Computed values

According to CHGNet 0.3.0 (machine-learned potential), Pt8NiPd (P4/m, tetragonal) (-1.6% (001) biaxial strain) has an energy relative to the unstrained cell of 2.311 meV/atom and a mean in-plane stress, positive in tension of -1.284 GPa.
At the vdW-DF-cx level, Al2BP3 (P3m1, trigonal) (-1.5% biaxial strain in (0001), no Poisson relaxation) shows an energy relative to the unstrained cell of 5.627 meV/atom and a mean in-plane stress, positive in tension of -3.469 GPa.
According to PET-MAD-S 1.6 (machine-learned potential), LuNi2B2C (I4/mmm, tetragonal) ([001] axis strained by +1.5%, remaining dimensions unchanged) has an energy relative to the unstrained cell of 2.120 meV/atom and a uniaxial stress, positive in tension of 4.292 GPa.
At the DFT-PBEsol level, Cu2ZnSiS4 (Pc) (-0.75% biaxial strain in the (001) plane) shows an energy relative to the unstrained cell of 0.999 meV/atom and a mean in-plane stress, positive in tension of -1.219 GPa.
At the rev-vdW-DF2 level, Ta2O5 (Cmmm, orthorhombic) (strained +3.6% in shear between [100] and [010]) shows an energy relative to the unstrained cell of 0.703 meV/atom and a shear stress of 0.820 GPa.
At the DFT-PBEsol level, InAsS (P21/m, monoclinic) (+0.8% strain applied along the [100] axis) shows an energy relative to the unstrained cell of 0.254 meV/atom and a uniaxial stress, positive in tension of 0.510 GPa.
At the TPSS level, CsCl-type FeSi (+2% (110) biaxial strain) shows an energy relative to the unstrained cell of 10.75 meV/atom and a mean in-plane stress, positive in tension of 8.203 GPa.
At the DFT (LDA) level, CaAgRhH6 (F-43m, cubic) (+0.75% strain applied along the [001] axis) shows an energy relative to the unstrained cell of 0.122 meV/atom and a uniaxial stress, positive in tension of 0.586 GPa.
According to LAK, c-BN (strained +2.25% in shear between [110] and [001]) has an energy relative to the unstrained cell of 4.380 meV/atom and a shear stress of 10.54 GPa.
At the GFN1-xTB (tight binding) level, 4H-Ge (-1.6% strain applied along the [11-20] axis) shows an energy relative to the unstrained cell of 1.811 meV/atom and a uniaxial stress, positive in tension of -1.516 GPa.
According to MACE-MPA-0 (machine-learned potential), Ga2Te5 (I4/m, tetragonal) (+2.25% strain applied along the [100] axis) has an energy relative to the unstrained cell of 1.564 meV/atom and a uniaxial stress, positive in tension of 0.659 GPa.
At the GFN1-xTB (tight binding) level, Cu7Ge (Fm-3m) (+2.25% shear strain between [110] and [001]) shows an energy relative to the unstrained cell of 0.657 meV/atom and a shear stress of 0.596 GPa.
According to DFT-PBEsol, Sr2Ca2SbBiO (I4mm) (+2% uniaxial strain along [001], other dimensions held) has an energy relative to the unstrained cell of 2.560 meV/atom and a uniaxial stress, positive in tension of 1.429 GPa.
According to PET-OMat-S+D3(BJ) (machine-learned potential), Bi4Sb2S3 (P-3m1, trigonal) (+2.25% biaxial strain in (0001), no Poisson relaxation) has an energy relative to the unstrained cell of 10.16 meV/atom and a mean in-plane stress, positive in tension of 2.475 GPa.
According to DFT-PBEsol, LiLa2CuO2S2 (P-4m2, tetragonal) (-1.6% (100) biaxial strain) has an energy relative to the unstrained cell of 4.549 meV/atom and a mean in-plane stress, positive in tension of -2.828 GPa.
According to DFT-r2SCAN, CsRbLa2O4 (P-6m2, hexagonal) (+3% (0001) biaxial strain) has an energy relative to the unstrained cell of 21.18 meV/atom and a mean in-plane stress, positive in tension of 5.320 GPa.
At the GFN1-xTB (tight binding) level, Sn4SiGe3 (Cm, monoclinic) (+0.5% strain applied along the [001] axis) shows an energy relative to the unstrained cell of 0.123 meV/atom and a uniaxial stress, positive in tension of 0.293 GPa.
According to MACE-MPA-0 (machine-learned potential), MnAu2Ga (Fm-3m, cubic) (-1.2% strain applied along the [110] axis) has an energy relative to the unstrained cell of 0.227 meV/atom and a uniaxial stress, positive in tension of -0.344 GPa.
According to DFT-PBEsol, LiYS2 (I41/amd, tetragonal) (+0.8% (001) biaxial strain) has an energy relative to the unstrained cell of 1.385 meV/atom and a mean in-plane stress, positive in tension of 1.368 GPa.
At the DFT-r2SCAN level, LaBiAl2O6 (R3, rhombohedral) (+3% (0001) biaxial strain) shows an energy relative to the unstrained cell of 25.74 meV/atom and a mean in-plane stress, positive in tension of 11.94 GPa.
At the PET-OMAD-S (machine-learned potential) level, GaAl2BN4 (I-42m, tetragonal) (-2% (001) biaxial strain) shows an energy relative to the unstrained cell of 8.771 meV/atom and a mean in-plane stress, positive in tension of -7.610 GPa.
At the DFT-r2SCAN level, MgZn2S3 (P3m1) (+1% biaxial strain in the (0001) plane, other dimensions held) shows an energy relative to the unstrained cell of 1.981 meV/atom and a mean in-plane stress, positive in tension of 1.634 GPa.
At the PET-MAD-S 1.6+D3(BJ) (machine-learned potential) level, InN (F-43m, cubic) ([111] axis strained by +2.4%, remaining dimensions unchanged) shows an energy relative to the unstrained cell of 6.798 meV/atom and a uniaxial stress, positive in tension of 5.858 GPa.
At the DFT-PBEsol level, B3PAsSb (Cm, monoclinic) ([100] axis strained by +1.6%, remaining dimensions unchanged) shows an energy relative to the unstrained cell of 3.517 meV/atom and a uniaxial stress, positive in tension of 4.986 GPa.
At the vdW-DF level, LiCuGa2Se4 (I-4, tetragonal) (+1.5% strain applied along the [110] axis) shows an energy relative to the unstrained cell of 0.878 meV/atom and a uniaxial stress, positive in tension of 0.754 GPa.
At the PET-OMAD-S (machine-learned potential) level, In2GaAlO6 (P-6m2, hexagonal) (+2.4% (0001) biaxial strain) shows an energy relative to the unstrained cell of 11.79 meV/atom and a mean in-plane stress, positive in tension of 6.668 GPa.
According to DFT-PBEsol, InAl2N3 (P-3m1, trigonal) (+1.6% strain applied along the [11-20] axis) has an energy relative to the unstrained cell of 2.725 meV/atom and a uniaxial stress, positive in tension of 5.770 GPa.
According to GFN1-xTB (tight binding), Ga2AlP2As (Cm, monoclinic) (-0.8% strain applied along the [100] axis) has an energy relative to the unstrained cell of 0.398 meV/atom and a uniaxial stress, positive in tension of -0.708 GPa.
At the DFT-PBEsol level, RbLiGa2S4 (I-4, tetragonal) (+1% (100) biaxial strain) shows an energy relative to the unstrained cell of 0.754 meV/atom and a mean in-plane stress, positive in tension of 0.513 GPa.
According to DFT-r2SCAN, chalcopyrite GaAlN2 (+2.4% (100) biaxial strain) has an energy relative to the unstrained cell of 10.37 meV/atom and a mean in-plane stress, positive in tension of 6.277 GPa.
At the optB88-vdW level, Li2PtH6 (Fm-3m, cubic) (+2.4% (001) biaxial strain) shows an energy relative to the unstrained cell of 2.078 meV/atom and a mean in-plane stress, positive in tension of 1.607 GPa.
At the vdW-DF-cx level, Sr2OIBr (Ima2, orthorhombic) (-1.5% (100) biaxial strain) shows an energy relative to the unstrained cell of 2.739 meV/atom and a mean in-plane stress, positive in tension of -1.057 GPa.